Simulation summary

crystal; functional; interface energy [J/m²]
Hf2Si/Si (001), with interfacial Ba; r²SCAN; 1.04
ReSi/Ge (110); r²SCAN; 1.51
LaRu2/Ga2AsP (001); r²SCAN; -1.44
Ti5Ge3 on O-terminated diamond(001); r²SCAN; -4.92
IrGe/AlN (10-10); r²SCAN; 2.17
ScGe/InGaP2 (110); r²SCAN; -0.15
Zr2Ni/ZnO (0001); r²SCAN; -6.78
YSi/Si (110), with interfacial Al; r²SCAN; 0.92